compound	space group	functional	result
Pd2RhCa4	R-3m	DFT-r2SCAN	PDOS(E_F) of calcium 3d orbitals per eV per atom of Ca 0.23; PDOS(E_F) of rhodium 4d orbitals per eV per atom of Rh 0.34; PDOS(E_F) of palladium 4d orbitals per eV per atom of Pd 0.036
Ga3MgLa	Cmcm	DFT-r2SCAN	PDOS(E_F) of lanthanum 5d orbitals per eV per atom of La 0.86; PDOS(E_F) of lanthanum 4f orbitals per eV per atom of La 0.072; PDOS(E_F) of gallium 4s orbitals per eV per atom of Ga 0.028; PDOS(E_F) of gallium 4p orbitals per eV per atom of Ga 0.37